We ran RPBE on In diffusion in the fcc Cu matrix, away from grain boundaries (remark: the same calculation in r2SCAN missed its lab check) and found that its migration barrier of the pair of substitutional In and a vacancy on Cu sites is 0.71 eV.